Computed values

* Mg3ZnS4(211) slab (P-43m): r2SCAN surface energy σ 0.89 J m-2
* Cu2MgSnTe4 (I-4): HSE06 theoretical minimum vertical gap between the valence and conduction bands 0.80 eV, theoretical SOC-corrected band gap 0.50 eV
* cyclodecasulfur (elemental sulfur): diffusion Monte Carlo on cohesion (with LDA's fixed nodes) E_coh (DMC) 2.81 eV/atom [experimental value: S (Fddd): cohesive energy 276.98 kJ/mol (atomisation enthalpy from standard state)]
* YNiSn3 (Pbcm): r2SCAN volumetric mass density 7.41 g/cm3, energy above the convex hull of competing phases 47 meV/atom, cohesive energy E_c 4.11 eV/atom, density of states at the Fermi level 0.46 per eV per atom
* CoSbS (cobalt sulfoantimonide) (P213): r2SCAN+rVV10 bulk modulus B 125 GPa
* LaRhHg(131) slab (Cmcm): r2SCAN surface energy σ 0.85 J m-2
* SrIr4B4(130) slab (P42/n): r2SCAN surface energy σ 1.54 J m-2
* Zr2ReIn(331) slab (Fm-3m): r2SCAN workfunction 4.00 eV
* ErPbH(111) slab (P4/nmm): r2SCAN+rVV10 workfunction 3.00 eV
* Eu2Ni2Ir (Immm): r2SCAN E_f -0.32 eV/atom
* HfSn2F8 (C2/m): r2SCAN+rVV10 total magnetic moment per atom 0.00 Bohr magnetons per atom
* Th4Ge3Se (I4/mmm): derived from the RPA on the volume (on r2SCAN's orbitals) thorium density in the compound from the random-phase approximation 7.10 g/cm3